Relaxed structures from a DFT study of an N dangling bond (backed by two Si and one Ga) near the interface of Si3N4 on the polar faces of GaN

They can include metastable forms and reference structures, such as a clean host or a free molecule. Learned potentials proposed many of the starting structures, and made any amorphous part.

A periodic cell (Ga150H41N292Si100, net moment 1 μB), relaxed in HSE06:
583
Lattice="11.0371 11.4701 0 -11.9201 11.4701 0 -0.2932 -0.2245 23.9293" pbc="T T T"
H -4.222 10.297 0.019
H 7.243 10.305 0.024
N -1.758 12.701 0.443
N 0.026 6.632 0.541
N 9.719 12.702 0.45
N -0.411 18.099 0.537
N -2.297 4.407 0.685
N -2.736 15.873 0.68
N 0.76 3.568 0.84
N 2.166 8.857 0.838
N -0.94 9.637 0.79
N -7.173 11.087 0.772
N 4.305 11.087 0.776
N -4.925 13.435 0.818
N 6.553 13.436 0.819
N -8.079 14.184 0.837
N 3.399 14.184 0.835
N 0.322 15.036 0.831
N -5.786 16.45 0.758
N 5.69 16.452 0.76
N 1.725 20.329 0.841
N -1.381 21.107 0.793
N 3.055 5.776 0.887
N -3.174 7.36 0.929
N -6.213 8.08 0.901
N 5.266 8.078 0.899
N -10.234 11.904 0.867
N 1.245 11.902 0.86
N 2.615 17.248 0.885
N -3.614 18.828 0.928
N -4.059 10.402 1.008
N 7.417 10.402 1.012
Ga -2.246 10.973 1.32
Ga 9.23 10.972 1.321
Ga -3.178 13.968 1.251
Ga 8.297 13.972 1.255
Ga 0.403 1.683 1.365
Ga -0.529 4.878 1.416
Ga 4.755 6.26 1.414
Ga 1.779 7.03 1.367
Ga -1.345 7.842 1.354
Ga 0.841 10.183 1.396
Ga -5.389 11.739 1.448
Ga -0.038 13.151 1.359
Ga -6.227 14.643 1.41
Ga 5.249 14.645 1.408
Ga -0.968 16.344 1.411
Ga 4.313 17.733 1.418
Ga 1.339 18.5 1.367
Ga -1.784 19.31 1.35
Ga 0.399 21.654 1.399
Ga 2.583 4.082 1.468
Ga -3.634 5.565 1.457
Ga -7.561 9.34 1.496
Ga 3.917 9.338 1.495
Ga 6.087 11.741 1.451
Ga -8.541 12.372 1.454
Ga 2.935 12.372 1.453
Ga 2.142 15.553 1.464
Ga -4.072 17.031 1.454
Ga -4.479 8.616 1.564
Ga 7 8.614 1.562
N 0.355 1.744 3.344
N -0.512 4.836 3.339
N -1.373 7.849 3.316
N -2.259 10.94 3.3
N 9.219 10.939 3.301
N -0.087 13.213 3.337
N -3.121 13.976 3.271
N 8.356 13.978 3.273
N -0.952 16.304 3.333
N -1.814 19.317 3.313
N 2.57 4 3.412
N -3.604 5.553 3.379
N 4.817 6.317 3.386
N 1.69 7.091 3.355
N -7.568 9.367 3.416
N 3.909 9.365 3.414
N 0.814 10.124 3.367
N -5.387 11.666 3.403
N 6.091 11.666 3.404
N -8.442 12.419 3.409
N 3.035 12.419 3.405
N -6.266 14.732 3.372
N 5.212 14.734 3.369
N 2.128 15.472 3.407
N -4.044 17.02 3.376
N 4.375 17.79 3.388
N 1.25 18.562 3.354
N 0.373 21.595 3.373
N -4.475 8.615 3.467
N 7.003 8.613 3.466
Ga 0.801 3.513 3.998
Ga -2.268 4.271 3.982
Ga 3.024 5.808 3.979
Ga -0.053 6.604 4.019
Ga -3.127 7.337 4.021
Ga 2.121 8.863 4.025
Ga -0.949 9.649 3.981
Ga -4.021 10.429 4.011
Ga 7.455 10.428 4.009
Ga -10.236 11.924 3.988
Ga 1.241 11.923 3.986
Ga -1.827 12.708 3.994
Ga 9.648 12.709 3.993
Ga -4.905 13.467 3.956
Ga 6.57 13.468 3.956
Ga -8.018 14.204 4.032
Ga 3.46 14.205 4.028
Ga 0.361 14.98 3.997
Ga -2.707 15.739 3.98
Ga -5.816 16.502 4.02
Ga 5.661 16.502 4.021
Ga 2.583 17.277 3.979
Ga -0.493 18.071 4.016
Ga -3.569 18.804 4.016
Ga 1.683 20.332 4.025
Ga -1.391 21.117 3.978
Ga -6.248 8.085 4.062
Ga 5.229 8.084 4.059
Ga -7.132 11.159 4.061
Ga 4.343 11.158 4.058
N -2.264 4.277 5.934
N 3.022 5.807 5.948
N -0.951 9.65 5.939
N -4.91 13.458 5.931
N 6.566 13.458 5.929
N -2.704 15.746 5.931
N 2.582 17.276 5.946
N -1.393 21.117 5.938
N -1.387 1.224 5.957
N 0.808 3.514 5.956
N -5.362 5.034 5.963
N -0.067 6.585 5.966
N -3.135 7.347 5.962
N -6.25 8.098 5.997
N 5.226 8.096 5.993
N -9.345 8.876 5.975
N 2.129 8.877 5.973
N -4.023 10.416 5.962
N 7.454 10.414 5.961
N -7.132 11.161 6.009
N 4.343 11.159 6.001
N -10.229 11.929 5.969
N 1.247 11.927 5.96
N -1.826 12.693 5.957
N -8.017 14.212 5.987
N 3.461 14.213 5.978
N 0.368 14.981 5.952
N -5.804 16.504 5.962
N -0.506 18.054 5.962
N -3.577 18.814 5.957
Ga 0.376 1.735 6.616
Ga -2.718 2.495 6.584
Ga 2.576 4.027 6.596
Ga -0.501 4.793 6.591
Ga -3.595 5.556 6.566
Ga -6.694 6.3 6.6
Ga 4.784 6.301 6.6
Ga 1.711 7.088 6.595
Ga -1.376 7.883 6.609
Ga -4.472 8.629 6.585
Ga 7.004 8.624 6.577
Ga -7.581 9.371 6.618
Ga 3.893 9.372 6.614
Ga -10.671 10.148 6.614
Ga 0.806 10.153 6.626
Ga -2.262 10.912 6.619
Ga 9.214 10.911 6.61
Ga -5.353 11.681 6.603
Ga 6.117 11.68 6.598
Ga -8.469 12.434 6.628
Ga 3.003 12.436 6.622
Ga -0.06 13.202 6.625
Ga -3.152 13.963 6.586
Ga -6.241 14.716 6.59
Ga 5.232 14.715 6.591
Ga 2.136 15.494 6.598
Ga -0.939 16.259 6.59
Ga -4.034 17.023 6.564
Ga 1.272 18.554 6.593
Ga -1.818 19.346 6.601
N -2.722 2.5 8.538
N -0.488 4.794 8.544
N -3.599 5.569 8.502
N -6.689 6.29 8.547
N 4.789 6.289 8.549
N 1.716 7.09 8.537
N -4.481 8.635 8.528
N 6.996 8.627 8.522
N -3.156 13.969 8.536
N -6.248 14.712 8.544
N 5.226 14.709 8.542
N -0.925 16.264 8.539
N -4.039 17.036 8.5
N 1.278 18.561 8.536
N 0.383 1.732 8.593
N 2.577 4.021 8.56
N -1.369 7.912 8.557
N -7.583 9.361 8.563
N 3.891 9.357 8.553
N -10.666 10.143 8.588
N 0.812 10.15 8.597
N -2.267 10.91 8.574
N 9.214 10.909 8.572
N -5.365 11.672 8.567
N 6.107 11.665 8.56
N -8.468 12.433 8.605
N 3.005 12.437 8.577
N -0.05 13.199 8.595
N 2.137 15.491 8.556
N -1.812 19.374 8.551
Ga -2.276 4.304 9.129
Ga -0.057 6.608 9.141
Ga -3.143 7.36 9.125
Ga -6.238 8.079 9.145
Ga 5.233 8.084 9.142
Ga -2.71 15.772 9.127
Ga -0.494 18.07 9.139
Ga -3.586 18.823 9.123
Ga -1.4 1.229 9.192
Ga 0.829 3.52 9.236
Ga -5.349 5.018 9.158
Ga 3.012 5.807 9.199
Ga -9.344 8.858 9.222
Ga 2.13 8.863 9.225
Ga -4.029 10.404 9.218
Ga 7.441 10.396 9.188
Ga -7.13 11.134 9.179
Ga 4.318 11.141 9.176
Ga -10.234 11.908 9.249
Ga -1.83 12.693 9.206
Ga 6.549 13.45 9.187
Ga -4.916 13.457 9.193
Ga -8.014 14.238 9.197
Ga 3.456 14.221 9.214
Ga 0.393 14.984 9.241
Ga -5.787 16.492 9.161
Ga 2.574 17.27 9.199
Ga -0.939 9.691 9.311
Ga 1.266 11.913 9.287
Ga -1.38 21.145 9.284
N -3.135 7.38 11.038
N -2.715 15.818 11.045
N -3.575 18.846 11.037
N -1.419 1.243 11.133
N -2.281 4.34 11.053
N -5.333 4.982 11.108
N 3.006 5.8 11.146
N -0.06 6.635 11.06
N -6.233 8.043 11.08
N 5.246 8.045 11.079
N 4.281 11.088 11.112
N -1.847 12.707 11.129
N -5.778 16.456 11.114
N 2.567 17.275 11.145
N -0.498 18.109 11.057
N 0.826 3.528 11.233
N -9.331 8.839 11.181
N 2.145 8.832 11.182
N -4.063 10.405 11.179
N 7.43 10.39 11.158
N -7.167 11.091 11.154
N 6.551 13.428 11.154
N -4.916 13.453 11.156
N -8.017 14.23 11.181
N 3.458 14.226 11.169
N 0.393 15.003 11.234
N -0.934 9.753 11.333
N -10.219 11.89 11.257
N 1.284 11.895 11.268
N -1.367 21.213 11.32
Ga -8.443 12.426 11.637
Ga -2.711 2.567 11.697
Ga -0.524 4.874 11.653
Ga -3.606 5.629 11.72
Ga -6.677 6.245 11.708
Ga 4.799 6.253 11.706
Ga -1.388 7.909 11.736
Ga -4.477 8.595 11.708
Ga 6.999 8.582 11.707
Ga 6.035 11.623 11.715
Ga -3.119 14.033 11.7
Ga -0.956 16.338 11.655
Ga -4.039 17.088 11.722
Ga -1.83 19.362 11.735
Ga 0.336 1.723 11.844
Ga 1.671 7.055 11.819
Ga -7.546 9.261 11.757
Ga 3.929 9.279 11.753
Ga -5.399 11.671 11.776
Ga -0.091 13.18 11.843
Ga -6.23 14.695 11.795
Ga 5.226 14.686 11.775
Ga 1.235 18.519 11.816
Ga 2.589 4.064 11.923
Ga 9.122 11 11.866
Ga 3.053 12.432 11.859
Ga 2.166 15.522 11.921
Ga -10.56 10.089 12.016
Ga 0.918 10.102 12.017
Ga -2.368 11.023 11.995
H 0.227 1.508 13.385
H 3.351 12.597 13.449
H -0.215 12.998 13.389
N -2.534 2.945 13.549
N 5.662 11.46 13.547
H -8.222 12.667 13.525
N -2.908 14.436 13.534
N -0.68 5.186 13.587
N -3.392 5.768 13.634
N -6.461 6.088 13.603
N 5.009 6.087 13.602
N -1.481 7.796 13.626
N -4.501 8.253 13.586
N 6.985 8.265 13.596
N -5.848 11.7 13.624
N -1.108 16.683 13.584
N -3.824 17.239 13.635
N -1.923 19.291 13.632
N 1.402 7.114 13.743
N -7.42 8.677 13.743
N 4.064 8.662 13.745
N 0.959 18.614 13.736
N 2.937 4.257 13.799
N -3.012 11.566 13.776
N 2.527 15.741 13.795
N 8.577 11.464 13.934
N -6.438 14.557 13.879
N 5.143 14.59 13.864
H -0.018 4.519 14.007
N -9.913 9.829 13.965
N 1.58 9.797 13.963
H -0.442 16.017 14.008
Si -2.324 4.568 14.079
Si -3.076 7.415 14.149
H 4.266 9.595 14.129
H 6.113 14.83 14.088
Si -2.746 16.043 14.088
Si -5.978 7.593 14.192
Si 5.499 7.594 14.195
H -7.21 9.592 14.162
H -5.465 14.632 14.193
Si -3.515 18.877 14.153
Si -0.22 6.826 14.264
Si -0.658 18.308 14.265
Si -6.941 12.757 14.407
Si -7.377 16.109 14.351
Si 4.126 16.103 14.357
H 0.439 2.634 14.473
Si 2.387 8.322 14.484
H 9.309 10.964 14.484
H 0.047 14.128 14.458
Si 1.94 19.812 14.485
Si 6.953 11.17 14.621
Si -4.509 11.32 14.633
Si 5.144 12.788 14.572
Si -2.904 13.11 14.605
Si 8.381 13.182 14.71
N 0.142 14.888 15.134
N 0.542 3.382 15.16
Si 2.161 3.896 15.267
Si -10.608 10.587 15.264
Si 0.911 10.575 15.263
N 6.805 12.834 15.278
Si 1.758 15.379 15.266
N -4.448 12.901 15.425
N -10.456 12.269 15.522
N 1.105 12.256 15.498
N -2.276 4.32 15.744
N -0.771 10.612 15.702
N -2.669 15.803 15.749
N -1.271 22.087 15.694
N -3.015 7.874 15.85
N -8.564 14.146 15.815
N 2.943 14.199 15.842
N -1.403 1.829 15.915
N 5.704 7.625 15.906
N -5.787 7.66 15.9
N -4.949 10.207 15.86
N 6.592 10.161 15.926
N -7.399 11.863 15.905
N 4.221 11.916 15.905
N -1.737 13.301 15.881
N -3.445 19.318 15.86
N -0.397 6.778 16.013
N -0.818 18.26 16.016
N -7.247 16.267 16.079
N 4.275 16.289 16.089
Si -0.875 3.45 16.177
N -8.676 8.048 16.17
N 2.816 8.016 16.172
Si -1.267 14.924 16.162
Si -0.148 0.779 16.293
Si -0.515 12.232 16.272
Si -8.991 12.62 16.343
Si 2.588 12.636 16.277
H -2.432 5.11 16.355
N 1.936 5.234 16.399
Si -4.447 8.631 16.398
Si 7.043 8.575 16.439
H -2.817 16.587 16.368
N 1.526 16.726 16.399
Si -1.678 7.592 16.892
Si -7.101 7.925 16.901
Si 4.386 7.906 16.898
N -10.193 10.033 16.902
N 1.328 10.021 16.91
Si -6.243 10.851 16.888
Si 5.277 10.851 16.919
Si -2.108 19.042 16.9
H -5.56 13.484 17.01
Si -7.412 14.778 16.967
Si 4.102 14.797 16.981
H 5.972 13.497 17.06
Si 3.432 5.379 17.199
Si 0.48 5.741 17.153
Si 3.017 16.852 17.203
Si 0.066 17.216 17.152
Si -0.329 10.181 17.307
Si -0.81 21.653 17.314
N -7.238 9.566 17.537
N 4.264 9.552 17.528
N -0.419 4.202 17.617
Si 2.533 9.144 17.608
Si -8.97 9.159 17.6
N -0.824 15.677 17.61
N -6.276 13.771 17.685
N 5.253 13.808 17.717
H -4.669 6.047 17.829
H -5.103 17.512 17.841
N -1.155 8.901 17.945
N 2.156 12.821 17.923
N -0.166 0.299 18.012
N -0.557 11.769 18.012
N -9.415 12.839 17.963
N -1.616 20.368 17.951
N -2.08 6.432 18.081
N 4.064 6.676 18.099
N -4.398 8.789 18.12
N -5.089 11.583 18.143
N -2.512 17.889 18.09
N 3.627 18.162 18.097
N 3.477 3.976 18.18
N 7.09 8.755 18.154
N 6.406 11.577 18.176
N 3.069 15.463 18.202
H 1.588 12.089 18.321
H -10.002 12.126 18.369
N 0.605 6.733 18.587
H -3.153 13.605 18.636
N 0.168 18.211 18.588
H 8.293 13.609 18.692
Si -3.551 5.991 18.785
Si -3.984 17.45 18.795
Si 7.366 10.347 18.881
Si -4.111 10.367 18.858
Si 2.242 14.19 18.936
Si -9.27 14.208 18.964
Si -1.844 15.352 19.038
N -1.833 2.202 19.134
Si -1.421 3.886 19.057
Si -6.022 12.732 19.129
N -2.254 13.671 19.102
Si 5.463 12.739 19.152
N -3.125 4.427 19.336
N -9.373 8.843 19.333
N 2.119 8.83 19.34
N -3.556 15.885 19.334
Si -1.125 0.675 19.437
Si -0.916 6.515 19.368
Si -1.54 12.148 19.407
Si -1.346 17.973 19.375
N -2.501 10.673 19.486
N 8.973 10.659 19.511
Si -1.369 9.295 19.633
Si -1.815 20.755 19.648
Si -4.976 8.134 19.689
Si 6.504 8.11 19.717
Si 4.276 6.266 19.823
Si 3.84 17.745 19.819
Si 1.603 7.254 19.937
N -6.95 11.402 19.941
Si 1.165 18.73 19.937
N 1.283 3.032 19.987
N 4.543 11.391 19.955
N 0.873 14.495 19.968
N -0.556 4.98 20.079
N 3.387 13.75 20.115
N -8.119 13.763 20.127
N -0.982 16.438 20.074
N -3.983 6.868 20.228
N -6.495 16.362 20.168
N 4.988 16.369 20.177
N -4.419 18.315 20.247
N 2.563 5.848 20.271
N -1.584 7.772 20.317
N -6.579 7.928 20.254
N 4.897 7.911 20.267
N 6.639 9.738 20.318
N -4.839 9.76 20.298
N -5.528 13.941 20.335
N 2.13 17.328 20.269
N -2.021 19.23 20.322
Si -4.368 4.044 20.434
N 5.962 13.946 20.362
Si -4.805 15.502 20.426
N -9.788 11.785 20.516
N 1.704 11.781 20.505
Si 1.113 4.66 20.622
N -0.023 9.883 20.587
Si -9.761 10.058 20.577
Si 1.722 10.054 20.574
Si 0.692 16.121 20.61
N -0.469 21.352 20.592
Si -6.695 9.738 20.788
Si 4.785 9.729 20.801
Si -8.151 12.197 20.797
Si 3.337 12.191 20.799
Si -7.023 14.824 20.751
Si 4.459 14.827 20.755
Si 0.696 13.064 21.05
N -0.492 0.926 21.149
Si 1.126 1.595 21.068
H -0.378 10.698 21.101
N -0.925 12.401 21.133
H -0.827 22.163 21.11
Si -2.794 7.371 21.459
N 0.694 7.354 21.548
H 0.151 8.215 21.492
Si -3.228 18.828 21.469
N 0.258 18.825 21.549
H -0.288 19.684 21.499
N -8.335 9.884 21.662
N 3.145 9.88 21.668
Si -4.217 10.091 21.9
Si 7.264 10.078 21.915
N -3.546 11.745 22.148
N -4.116 4.301 22.172
N 7.929 11.737 22.16
N -4.553 15.753 22.165
N 0.765 4.828 22.329
N -3.287 8.739 22.313
N 8.2 8.727 22.321
N 0.336 16.293 22.319
N -1.941 6.026 22.361
N -5.946 10.148 22.387
N 5.534 10.136 22.402
N -7.395 15.092 22.411
N 4.078 15.096 22.412
N -2.374 17.484 22.36
Si -1.675 1.251 22.514
N 1.674 2.299 22.547
N -1.359 3.027 22.529
H -4.346 12.285 22.492
H 7.124 12.277 22.492
N -7.846 12.403 22.472
N 3.637 12.401 22.474
Si -2.107 12.72 22.499
N 1.238 13.764 22.536
N -1.794 14.495 22.523
H -5.994 6.113 22.562
H 5.5 6.106 22.555
Si -0.176 6.234 22.644
Si -0.607 17.696 22.64
Si -2.511 4.394 22.838
Si -2.948 15.854 22.833
Si -7.422 10.823 22.95
Si -6.127 16.179 22.935
Si 5.344 16.187 22.937
Si 0.376 3.35 23.048
Si 4.056 10.821 22.955
Si -8.491 13.87 23.045
Si 2.988 13.868 23.043
Si -0.059 14.815 23.039
H 1.928 8.635 23.748
H -1.301 9.397 23.701
H -1.74 20.868 23.704
H -3.516 7.293 23.849
H -6.466 7.909 23.813
H 5.013 7.909 23.811
H -3.957 18.765 23.849
H 1.486 20.108 23.751
